Computed values

ordered Zn3P1.5As0.5 in R-3m, #166
functional: DFT (PBEsol)
mean density of states in a window of roughly ±0.2 eV centred on E_F: 0.158 states/eV per atom

CdCoO2 in P-4m2, #115
functional: DFT-LDA
remark: not the ground state
mean density of states in a window of roughly ±0.2 eV centred on E_F: 0.641 states/eV per atom
Fermi velocity averaged over the Fermi surface: 1.571 10⁵ m/s
spin polarization near the Fermi level: -81.39 %
Hill-averaged shear modulus G_H: 11.74 GPa
Hill-averaged Young's modulus: 34.20 GPa
C11: 196.8 GPa